1. MgPdO3 in R3c, No. 161: r²SCAN ΔE_f -1.48 eV atom⁻¹